Simulation summary

- InIr$_5$Sc$_6$ (Immm, no. 71): DFT-r2SCAN Re ε$_r$ at 633 nm wavelength -5.7, ε$_2$ at 633 nm 9.9
- Ca2CoZnN (P4/mmm): DFT-r2SCAN single-crystal elastic constant C11 134 GPa, single-crystal elastic constant C12 12.3 GPa, single-crystal elastic constant C13 28.7 GPa, single-crystal elastic constant C33 254 GPa, single-crystal elastic constant C44 41.0 GPa, single-crystal elastic constant C66 16.0 GPa